Computed values

HSE gives tetragonal (P42/nmc) Hf0.5Zr0.5O2 with Al on 3.12% of the cation sites and H on 1.56% of the anion sites (stress-free, one quasi-random Zr16Hf15AlO63H cell) (remark: not checked against measurements; the tetragonal cell is distorted, and is tetragonal only on average) a shortest edge length of the pseudo-cubic unit cell of 5.067 Å, a second-longest pseudocubic lattice parameter of 5.082 Å and a long-axis lattice parameter of the pseudocubic cell of 5.216 Å.
LDA predicts that tetragonal (P42/nmc) Hf₀.₇₅Zr₀.₂₅O₂ doped with 3.12 at.% Ge (cation basis) (stress-free, one quasi-random Hf23Zr8GeO64 cell) (remark: not checked against measurements) has a shortest edge length of the pseudo-cubic unit cell of 5.008 Å, a second-longest pseudocubic lattice parameter of 5.009 Å and a long-axis lattice parameter of the pseudocubic cell of 5.096 Å.
GGA-PBEsol gives Ca/W co-doped tetragonal HfO₂ (P42/nmc) with 6.25% Ca and 6.25% W on the cation sites (stress-free, one quasi-random Hf28Ca2W2O64 cell) (remark: not checked against measurements; the tetragonal cell is distorted, and is tetragonal only on average) a shortest edge length of the pseudo-cubic unit cell of 5.066 Å, a second-longest pseudocubic lattice parameter of 5.070 Å and a long-axis lattice parameter of the pseudocubic cell of 5.225 Å.
LDA gives Gd-doped monoclinic Hf₀.₂₅Zr₀.₇₅O₂ (P21/c) with Gd on 6.25% of cation sites and charge-compensating vacancies on 1.56% of O sites (stress-free, one quasi-random Zr23Hf7Gd2O63 cell) (remark: not checked against measurements) a shortest edge length of the pseudo-cubic unit cell of 5.118 Å, a second-longest pseudocubic lattice parameter of 5.178 Å and a long-axis lattice parameter of the pseudocubic cell of 5.269 Å.
r2SCAN+rVV10 gives antipolar orthorhombic (Pbca) Hf₀.₅Zr₀.₅O₂ with La on 6.25% of cation sites, compensating vacancies on 1.56% and uncompensated vacancies on 3.12% of O sites (stress-free, one quasi-random Hf15Zr15La2O61 cell) (remark: not checked against measurements) a shortest edge length of the pseudo-cubic unit cell of 5.026 Å, a second-longest pseudocubic lattice parameter of 5.094 Å and a long-axis lattice parameter of the pseudocubic cell of 5.265 Å.
LDA gives Ce-doped antipolar orthorhombic Pbca Hf₀.₅Zr₀.₅O₂ with 6.25% of the cation sites occupied by Ce (clamped to the polar phase's (001) plane at +3% biaxial strain, in its own lowest orientation, one quasi-random Hf15Zr15Ce2O64 cell) (remark: not checked against measurements) a shortest edge length of the pseudo-cubic unit cell of 4.869 Å, a second-longest pseudocubic lattice parameter of 5.175 Å and a long-axis lattice parameter of the pseudocubic cell of 5.371 Å.
r²SCAN gives strontium and tungsten co-doped o-HfO₂ (Pbcn), dopant contents 3.12% Sr and 3.12% W of cation sites (stress-free, one quasi-random Hf30SrWO64 cell) (remark: not checked against measurements) a shortest edge length of the pseudo-cubic unit cell of 4.921 Å, a second-longest pseudocubic lattice parameter of 5.228 Å and a long-axis lattice parameter of the pseudocubic cell of 5.739 Å.
LDA gives Y-doped polar orthorhombic HfO₂ (Pca2₁) with Y on 6.25% of cation sites and charge-compensating vacancies on 1.56% of O sites (clamped to the polar phase's (111) plane at 0% biaxial strain, in its own lowest orientation, one quasi-random Hf30Y2O63 cell) (remark: not checked against measurements) a shortest edge length of the pseudo-cubic unit cell of 4.994 Å, a second-longest pseudocubic lattice parameter of 5.033 Å and a long-axis lattice parameter of the pseudocubic cell of 5.189 Å.
HSE gives Mg/Ta co-doped tetragonal Hf₀.₅Zr₀.₅O₂ (P42/nmc) with 3.12% Mg and 6.25% Ta on the cation sites (stress-free, one quasi-random Zr15Hf14Ta2MgO64 cell) (remark: not checked against measurements; the tetragonal cell is distorted, and is tetragonal only on average) a shortest edge length of the pseudo-cubic unit cell of 5.068 Å, a second-longest pseudocubic lattice parameter of 5.070 Å and a long-axis lattice parameter of the pseudocubic cell of 5.202 Å.
GGA-PBEsol gives antipolar orthorhombic Pbca HfO₂ with a lanthanum cation fraction of 12.5% and a compensating oxygen-vacancy concentration of 3.12% of O sites (clamped to the polar phase's (001) plane at 0% biaxial strain, in its own lowest orientation, one quasi-random Hf28La4O62 cell) (remark: not checked against measurements) a shortest edge length of the pseudo-cubic unit cell of 5.091 Å, a second-longest pseudocubic lattice parameter of 5.131 Å and a long-axis lattice parameter of the pseudocubic cell of 5.261 Å.
r²SCAN predicts that La-doped monoclinic HfO₂ (P21/c) with La on 6.25% of cation sites and charge-compensating vacancies on 1.56% of O sites (clamped to the polar phase's (001) plane at 0% biaxial strain, in its own lowest orientation, one quasi-random Hf30La2O63 cell) (remark: not checked against measurements) has a shortest edge length of the pseudo-cubic unit cell of 5.057 Å, a second-longest pseudocubic lattice parameter of 5.281 Å and a long-axis lattice parameter of the pseudocubic cell of 5.296 Å.
GGA-PBEsol gives antipolar orthorhombic Pbca HfO₂ with a calcium cation fraction of 6.25% and a compensating oxygen-vacancy concentration of 3.12% of O sites (clamped to the polar phase's (111) plane at +2% biaxial strain, in its own lowest orientation, one quasi-random Hf30Ca2O62 cell) (remark: not checked against measurements) a shortest edge length of the pseudo-cubic unit cell of 5.045 Å, a second-longest pseudocubic lattice parameter of 5.121 Å and a long-axis lattice parameter of the pseudocubic cell of 5.276 Å.
r²SCAN gives the antipolar Pbca phase of Hf₀.₅Zr₀.₅O₂ with Ge and Ti substituted on 6.25% and 6.25% of the cation sites, respectively (stress-free, one quasi-random Hf14Zr14Ge2Ti2O64 cell) (remark: not checked against measurements) a shortest edge length of the pseudo-cubic unit cell of 4.988 Å, a second-longest pseudocubic lattice parameter of 5.055 Å and a long-axis lattice parameter of the pseudocubic cell of 5.209 Å.
HSE gives Sc/V co-doped tetragonal HfO₂ (P42/nmc) with 6.25% Sc and 6.25% V on the cation sites (stress-free, one quasi-random Hf28Sc2V2O64 cell) (remark: not checked against measurements; the tetragonal cell is distorted, and is tetragonal only on average) a shortest edge length of the pseudo-cubic unit cell of 5.056 Å, a second-longest pseudocubic lattice parameter of 5.067 Å and a long-axis lattice parameter of the pseudocubic cell of 5.198 Å.
r2SCAN+rVV10 gives antipolar orthorhombic Pbca ZrO₂ with a gallium cation fraction of 6.25% and a compensating oxygen-vacancy concentration of 1.56% of O sites (clamped to the polar phase's (111) plane at -2% biaxial strain, in its own lowest orientation, one quasi-random Zr30Ga2O63 cell) (remark: not checked against measurements) a shortest edge length of the pseudo-cubic unit cell of 4.983 Å, a second-longest pseudocubic lattice parameter of 5.052 Å and a long-axis lattice parameter of the pseudocubic cell of 5.208 Å.
r2SCAN+rVV10 gives Al-doped polar orthorhombic Hf₀.₅Zr₀.₅O₂ (Pca2₁) with Al on 12.5% of cation sites and charge-compensating vacancies on 3.12% of O sites (clamped to the polar phase's (001) plane at -2% biaxial strain, in its own lowest orientation, one quasi-random Hf14Zr14Al4O62 cell) (remark: not checked against measurements) a shortest edge length of the pseudo-cubic unit cell of 4.897 Å, a second-longest pseudocubic lattice parameter of 5.124 Å and a long-axis lattice parameter of the pseudocubic cell of 5.226 Å.
LDA gives Ba-doped polar orthorhombic Hf₀.₅Zr₀.₅O₂ (Pca2₁) with Ba on 3.12% of cation sites and charge-compensating vacancies on 1.56% of O sites (clamped to the polar phase's (001) plane at 0% biaxial strain, in its own lowest orientation, one quasi-random Zr16Hf15BaO63 cell) (remark: not checked against measurements) a shortest edge length of the pseudo-cubic unit cell of 4.999 Å, a second-longest pseudocubic lattice parameter of 5.040 Å and a long-axis lattice parameter of the pseudocubic cell of 5.217 Å.
GGA-PBEsol gives antipolar orthorhombic (Pbca) HfO2 with Y on 6.25% of the cation sites and W on 3.12% of the cation sites (stress-free, one quasi-random Hf29Y2WO64 cell) (remark: not checked against measurements) a shortest edge length of the pseudo-cubic unit cell of 5.006 Å, a second-longest pseudocubic lattice parameter of 5.060 Å and a long-axis lattice parameter of the pseudocubic cell of 5.227 Å.
r2SCAN+rVV10 predicts that antipolar orthorhombic Pbca HfO₂ with a scandium cation fraction of 6.25% and a compensating oxygen-vacancy concentration of 1.56% of O sites (clamped to the polar phase's (001) plane at -2% biaxial strain, in its own lowest orientation, one quasi-random Hf30Sc2O63 cell) (remark: not checked against measurements) has a shortest edge length of the pseudo-cubic unit cell of 4.918 Å, a second-longest pseudocubic lattice parameter of 5.120 Å and a long-axis lattice parameter of the pseudocubic cell of 5.225 Å.
r2SCAN+rVV10 predicts that calcium and molybdenum co-doped o-HfO₂ (Pbcn), dopant contents 3.12% Ca and 3.12% Mo of cation sites (stress-free, one quasi-random Hf30CaMoO64 cell) (remark: not checked against measurements) has a shortest edge length of the pseudo-cubic unit cell of 4.907 Å, a second-longest pseudocubic lattice parameter of 5.205 Å and a long-axis lattice parameter of the pseudocubic cell of 5.715 Å.
LDA predicts that monoclinic (P21/c) HfO2 with S on 1.56% of the anion sites (stress-free, Hf32O63S cell) (remark: not checked against measurements) has a shortest edge length of the pseudo-cubic unit cell of 5.053 Å, a second-longest pseudocubic lattice parameter of 5.176 Å and a long-axis lattice parameter of the pseudocubic cell of 5.185 Å.
r²SCAN gives antipolar orthorhombic Pbca Hf₀.₅Zr₀.₅O₂ with an yttrium cation fraction of 12.5% and a compensating oxygen-vacancy concentration of 3.12% of O sites (clamped to the polar phase's (001) plane at 0% biaxial strain, in its own lowest orientation, one quasi-random Hf14Zr14Y4O62 cell) (remark: not checked against measurements) a shortest edge length of the pseudo-cubic unit cell of 5.090 Å, a second-longest pseudocubic lattice parameter of 5.133 Å and a long-axis lattice parameter of the pseudocubic cell of 5.273 Å.
LDA predicts that Sn-doped antipolar orthorhombic Pbca Hf₀.₅Zr₀.₅O₂ with 6.25% of the cation sites occupied by Sn (clamped to the polar phase's (001) plane at -2% biaxial strain, in its own lowest orientation, one quasi-random Hf15Zr15Sn2O64 cell) (remark: not checked against measurements) has a shortest edge length of the pseudo-cubic unit cell of 4.896 Å, a second-longest pseudocubic lattice parameter of 5.097 Å and a long-axis lattice parameter of the pseudocubic cell of 5.196 Å.
r²SCAN predicts that Hf₀.₅Zr₀.₅O₂ in the centrosymmetric orthorhombic Pbcn structure with scandium substituting for 6.25% of the cations and hydrogen for 3.12% of the anions (stress-free, one quasi-random Hf15Zr15Sc2O62H2 cell) (remark: not checked against measurements) has a shortest edge length of the pseudo-cubic unit cell of 4.949 Å, a second-longest pseudocubic lattice parameter of 5.224 Å and a long-axis lattice parameter of the pseudocubic cell of 5.717 Å.
HSE predicts that C-doped m-Hf₀.₅Zr₀.₅O₂ (P21/c), 1.56% of anion sites substituted, with 1.56% compensating O vacancies (stress-free, one quasi-random Hf16Zr16CO62 cell) (remark: not checked against measurements) has a shortest edge length of the pseudo-cubic unit cell of 5.146 Å, a second-longest pseudocubic lattice parameter of 5.189 Å and a long-axis lattice parameter of the pseudocubic cell of 5.321 Å.
GGA-PBEsol predicts that antipolar orthorhombic Pbca ZrO₂ with a scandium cation fraction of 12.5% and a compensating oxygen-vacancy concentration of 3.12% of O sites (clamped to the polar phase's (001) plane at 0% biaxial strain, in its own lowest orientation, one quasi-random Zr28Sc4O62 cell) (remark: not checked against measurements) has a shortest edge length of the pseudo-cubic unit cell of 5.053 Å, a second-longest pseudocubic lattice parameter of 5.085 Å and a long-axis lattice parameter of the pseudocubic cell of 5.218 Å.
r2SCAN+rVV10 gives antipolar orthorhombic Pbca Hf₀.₅Zr₀.₅O₂ with a strontium cation fraction of 6.25% and a compensating oxygen-vacancy concentration of 3.12% of O sites (clamped to the polar phase's (001) plane at 0% biaxial strain, in its own lowest orientation, one quasi-random Hf15Zr15Sr2O62 cell) (remark: not checked against measurements) a shortest edge length of the pseudo-cubic unit cell of 5.046 Å, a second-longest pseudocubic lattice parameter of 5.103 Å and a long-axis lattice parameter of the pseudocubic cell of 5.275 Å.
GGA-PBEsol predicts that non-polar orthorhombic (Pbcn) HfO2 with Ba on 3.12% of the cation sites and Mo on 3.12% of the cation sites (stress-free, one quasi-random Hf30BaMoO64 cell) (remark: not checked against measurements) has a shortest edge length of the pseudo-cubic unit cell of 4.925 Å, a second-longest pseudocubic lattice parameter of 5.207 Å and a long-axis lattice parameter of the pseudocubic cell of 5.715 Å.
r²SCAN gives antipolar orthorhombic (Pbca) ZrO2 with Tb on 6.25% of the cation sites and compensating vacancies on 1.56% of the O sites (stress-free, one quasi-random Zr30Tb2O63 cell) (remark: not checked against measurements) a shortest edge length of the pseudo-cubic unit cell of 5.065 Å, a second-longest pseudocubic lattice parameter of 5.129 Å and a long-axis lattice parameter of the pseudocubic cell of 5.284 Å.
r2SCAN+rVV10 predicts that antipolar orthorhombic Pbca HfO₂ with a silver cation fraction of 6.25% and a compensating oxygen-vacancy concentration of 4.69% of O sites (stress-free, one quasi-random Hf30Ag2O61 cell) (remark: not checked against measurements) has a shortest edge length of the pseudo-cubic unit cell of 4.981 Å, a second-longest pseudocubic lattice parameter of 5.094 Å and a long-axis lattice parameter of the pseudocubic cell of 5.218 Å.
LDA gives the antipolar Pbca phase of Hf₀.₅Zr₀.₅O₂ with Ba and W substituted on 6.25% and 6.25% of the cation sites, respectively (stress-free, one quasi-random Hf14Zr14Ba2W2O64 cell) (remark: not checked against measurements) a shortest edge length of the pseudo-cubic unit cell of 5.021 Å, a second-longest pseudocubic lattice parameter of 5.066 Å and a long-axis lattice parameter of the pseudocubic cell of 5.211 Å.
LDA gives antipolar orthorhombic Pbca ZrO₂ with an aluminum cation fraction of 12.5% and a compensating oxygen-vacancy concentration of 3.12% of O sites (clamped to the polar phase's (001) plane at +2% biaxial strain, in its own lowest orientation, one quasi-random Zr28Al4O62 cell) (remark: not checked against measurements) a shortest edge length of the pseudo-cubic unit cell of 4.886 Å, a second-longest pseudocubic lattice parameter of 5.084 Å and a long-axis lattice parameter of the pseudocubic cell of 5.273 Å.